DFT results

When Sr2Si2O5(OH)2·H2O (space group #43) is calculated with r²SCAN, the E_hull is 0.0 meV atom⁻¹, the cohesive energy is 5.25 eV per atom and the calculated density is 3.30 g/cm³.
When KBi3O4I2 (space group Amm2) is calculated with r²SCAN, the E_hull is 17 meV atom⁻¹, the cohesive energy is 3.48 eV per atom, the calculated density is 7.15 g/cm³ and the DFT+SOC formation energy is -1.183 eV per atom.